Simulation summary

Formula	Symmetry	Method	Remark	Result
C14H16CoN6O4S2	P-1	r2SCAN+rVV10	-	bulk over shear modulus 2.00; longitudinal sound speed 3.85 km/s; transverse sound speed 2.11 km/s; mean sound speed 2.35 km/s; Debye temperature 322 K; minimum lattice thermal conductivity 0.95 W/(m K)
BaPdCr2O8	P-3	r²SCAN	-	electrons per atom (filled shells, Ba 5p) 5.9; band centre from the valence band top (filled shells, Ba 5p) -11.63 eV; electrons per atom (filled shells, Pd 4d) 8.2; band centre from the valence band top (filled shells, Pd 4d) -2.64 eV; electrons per atom (filled shells, Cr 3d) 3.9; band centre from the valence band top (filled shells, Cr 3d) -4.90 eV
CaPt4Au	F-43m	r²SCAN	-	electrons per atom (filled shells, Pt 5d) 9.1; band centre from the Fermi level (filled shells, Pt 5d) -3.10 eV; electrons per atom (filled shells, Au 5d) 9.8; band centre from the Fermi level (filled shells, Au 5d) -3.63 eV
Sr3La2UAs6	C2/m	r2SCAN+rVV10	-	mean Bader basin volume (Sr) 20.1 Å³; mean Bader basin volume (La) 22.8 Å³; mean Bader basin volume (U) 20.7 Å³; mean Bader basin volume (As) 36.9 Å³
Nb4C2AsP	P-6m2	r²SCAN	-	electrons per atom (filled shells, As 4p) 3.6; band centre from the Fermi level (filled shells, As 4p) -4.09 eV; electrons per atom (filled shells, P 3p) 3.6; band centre from the Fermi level (filled shells, P 3p) -4.24 eV
MnInBr2F	P4/mmm	r2SCAN+U+rVV10	-	calculated least direct gap 1.42 eV
Na3Y3TcO8	R-3m	r²SCAN	-	field gradient Vzz (Tc) 2.20 ×10²¹ V/m²; field gradient's asymmetry (Tc) 0.01; quadrupole coupling size (Tc) 6.85 MHz; highest NQR line (Tc) 1.14 MHz
HfTiRu2	P4/mmm	r²SCAN	-	mean Bader basin volume (Hf) 12.5 Å³; mean Bader basin volume (Ti) 9.4 Å³; mean Bader basin volume (Ru) 20.3 Å³
Mg2CuIn	Amm2	r²SCAN	-	plasma frequency 6.75 eV; rms Fermi velocity 10.6 ×10⁵ m/s; resistivity times mean free path 12.1 ×10⁻¹⁶ Ω m²; lowest plasma frequency 5.75 eV; highest plasma frequency 7.39 eV; resistivity times mean free path along best axis 10.4 ×10⁻¹⁶ Ω m²
Na2Sc2NpS6	C2/m	r²SCAN	-	mean Bader charge (Na) 0.87 e; mean Bader charge (Sc) 1.88 e; mean Bader charge (Np) 2.04 e; mean Bader charge (S) -1.26 e
CaMg5Cl12	C2/m	r2SCAN+rVV10	-	hole mass (normal to the ab plane) 0.67 m_e; hole mass (along a) 4.9 m_e; hole mass (along b) 4.9 m_e
CaIn2Sn6	C2/m	r²SCAN	-	states at Fermi level with spin-orbit coupling 0.44 per eV per atom
SrZrBi2	R-3m	r2SCAN+rVV10	-	states at the Fermi level per eV per atom of its element (Sr 4d) 0.14; states at the Fermi level per eV per atom of its element (Zr 4d) 0.40; states at the Fermi level per eV per atom of its element (Bi 6s) 0.002; states at the Fermi level per eV per atom of its element (Bi 6p) 0.13
BaNiNpS3	Cmcm	r²SCAN	-	mean Bader basin volume (Ba) 25.9 Å³; mean Bader basin volume (Ni) 13.3 Å³; mean Bader basin volume (Np) 19.1 Å³; mean Bader basin volume (S) 26.1 Å³
AuSb3	Cmmm	r2SCAN+rVV10	-	unscreened plasma energy of free electrons 8.98 eV; least unscreened plasma energy over polarisations 8.36 eV; lowest plasmon 15.80 eV; plasmonic quality −ε1/ε2 at 633 nm 2.5; sunlight absorbed by an opaque piece 11 %; daylight through a 10 nm film 16 %
SrHf(PO4)2	C2/c	r²SCAN	-	mean Bader basin volume (Sr) 18.0 Å³; mean Bader basin volume (Hf) 9.9 Å³; mean Bader basin volume (P) 2.8 Å³; mean Bader basin volume (O) 16.4 Å³
NpH2Br	R-3m	r2SCAN+rVV10	-	formation energy -1.1 eV/atom
Na4NiPd3O8	C2/m	r2SCAN+U	-	mean spins with what they induce (Ni) 2 μB
K2AgCdBr6	P21/c	r2SCAN+rVV10	-	mean Bader charge (K) 0.86 e; mean Bader charge (Ag) 0.68 e; mean Bader charge (Cd) 1.06 e; mean Bader charge (Br) -0.57 e
Ho4Ni13C4	Cmmm	r²SCAN	-	interband ε2 (0.5 eV) 73; interband ε2 (0.75 eV) 48; interband ε2 (1 eV) 34; interband ε2 (1.25 eV) 27; interband ε2 (1.5 eV) 23; interband ε2 (2 eV) 19
ordered AlSb0.25As0.75	P-43m	r2SCAN+rVV10	-	gap slope with pressure -10.3 meV/GPa; calculated gap slope with log volume 0.73 eV; calculated least direct gap slope with log volume 0.73 eV; hydrostatic bulk modulus 71.1 GPa
Cs2KScBr6	Fm-3m	r2SCAN+rVV10	-	mean Bader charge (Cs) 0.88 e; mean Bader charge (K) 0.82 e; mean Bader charge (Sc) 1.93 e; mean Bader charge (Br) -0.75 e
Ca3LuTi4O12	Pm	HSE06	-	calculated gap of one spin 4.59 eV
K2AgS8O26	P-1	r²SCAN	-	energy above hull 0.0 meV/atom; cohesive energy 4.09 eV/atom; density 2.59 g/cm³
Ca2Ni6SiB	R-3m	r²SCAN	-	electrons per atom (filled shells, Ni 3d) 8.9; band centre from the Fermi level (filled shells, Ni 3d) -1.90 eV; electrons per atom (filled shells, Si 3p) 3.5; band centre from the Fermi level (filled shells, Si 3p) -3.67 eV; electrons per atom (filled shells, B 2p) 3.0; band centre from the Fermi level (filled shells, B 2p) -4.04 eV
Ca2CuGa7	P4mm	r²SCAN	metallic, and in good metals electrons carry most of the heat	bulk over shear modulus 1.92; longitudinal sound speed 4.57 km/s; transverse sound speed 2.53 km/s; mean sound speed 2.82 km/s; Debye temperature 315 K; minimum lattice thermal conductivity 0.76 W/(m K)
Ta4V2Si5	Ibam	r²SCAN	-	states at the Fermi level 0.54 per eV per atom
Na3La3ZrTe8	R-3m	r2SCAN+rVV10	-	field gradient Vzz (Na) 0.045 ×10²¹ V/m²; field gradient's asymmetry (Na) 0.42; quadrupole coupling size (Na) 0.113 MHz; highest NQR line (Na) 0.058 MHz; field gradient Vzz (La) 2.60 ×10²¹ V/m²; field gradient's asymmetry (La) 0.02
CsInP	C2/m	HSE06	-	calculated least direct gap 1.73 eV; calculated band gap with spin-orbit coupling 1.14 eV
Rb2Pr2PaSe6	C2/m	r2SCAN+rVV10 shifted to the HSE06 gap	-	refractive index at 589 nm (perpendicular to the ab plane) 2.14; refractive index at 589 nm (along b) 2.55; refractive index at 589 nm (along a) 2.56
La2NbO5	Pnma	r²SCAN	-	mean Bader basin volume (La) 18.9 Å³; mean Bader basin volume (Nb) 15.6 Å³; mean Bader basin volume (O) 14.9 Å³
PbBi6O4(PO4)4	P-1	HSE06	-	calculated band gap 4.7 eV